Calculated properties

## rock-salt YSb in Fm-3m
LAK results
average DOS within approximately ±0.4 eV of the Fermi level: 0.103 states/eV per atom

## CaCdPH in P63mc
evGW0@PBEsol results
computed band-gap energy: 2.33 eV

## RuPb in Pm-3m
DFT (LDA) results
mean atomic volume: 17.3 A^3/atom

## MgCd3Te4 in P3m1
GLLB-SC results
computed min. direct gap: 1.812 eV

## Nb4ZnGaC2 in P-6m2
N12 results
formation enthalpy: -0.57 eV per atom

## TaW3 in Immm
DFT (r2SCAN) results
remark: without LO-TO splitting
top zone-centre optical mode: 218 cm^-1

## Co2PtNi in I4/mmm, -3% biaxial strain in the (100) plane
hybrid DFT (HSE06) results
mean atomic volume: 12.7 A^3/atom

## Li3Ru in P6_3/mmc, on the lattice of Mg3Ru
SOGGA results
magnetic moment: 0.29 Bohr magnetons per atom

## YNiRh in P-6m2
DFT (r2SCAN) results
C33: 135.7 GPa
C44: 40.81 GPa
Poisson's ratio (Voigt–Reuss–Hill average): 0.341
aggregate compressional wave velocity VP: 4.870 km s⁻¹
isotropic aggregate VS: 2.395 km s⁻¹
Debye temperature (elastic): 304.5 K

## Tl2BaPtO4 in I-4m2
hybrid DFT (HSE06) results
remark: without LO-TO splitting
top zone-centre optical mode: 666 cm^-1

## Ag4Li2InGa in P4/mmm
DFT (LDA) results
average DOS within approximately ±0.2 eV of the Fermi level: 0.282 states/eV per atom

## PbCrF6 in R-3m
DFT (r2SCAN) results
remark: without LO-TO splitting
top zone-centre optical mode: 623 cm^-1

## In5P4Sb in Imm2, -2.4% biaxial strain in the (100) plane
DFT-PBEsol results
mean atomic volume: 26.2 A^3/atom

## MoCo2B4 in Immm
DFT-PBEsol results
intrinsic resistivity at 300 K: 10.6 μΩ·cm

## YPd2Ge2 in I4/mmm
GAM results
mean atomic volume: 18.7 A^3/atom

## Ba2SrNBi in P4/mmm
hybrid DFT (HSE06) results
mean atomic volume: 32.3 A^3/atom